c-In$_{2}$O$_{3}$, Ti replacing In adjacent to Mg replacing In (Ti$_\text{In}$–Mg$_\text{In}$), charge +1, spin 1/2, on the In site with 6 O at a mean 2.18 Å and the In site with 6 O at a mean 2.19 Å, about C1 symmetry, nucleus: In with 5 O at 2.10 to 2.20 Å, 2.63 Å from the atom with the most spin; r²SCAN on HSE06 geometries (remark: a lower, rearranged state exists; the isotropic part lacks core polarization); indium-115 isotropic HFC constant -123 MHz; axial component of the ¹¹⁵In hyperfine tensor, (A∥ − a$_{iso}$)/2 0.87 MHz
zinc-blende InP (space group F-43m), Au on In's site, charge +1, spin 3/2, about Td symmetry, nucleus: In with 4 P at 2.56 Å, 7.24 Å from the atom with the most spin, mean of 12 alike; DD-PBE0 on HSE06 geometries (remark: the ground state is unsure; the isotropic part lacks core polarization); indium-115 isotropic HFC constant -1.64 MHz; axial component of the ¹¹⁵In hyperfine tensor, (A∥ − a$_{iso}$)/2 0.58 MHz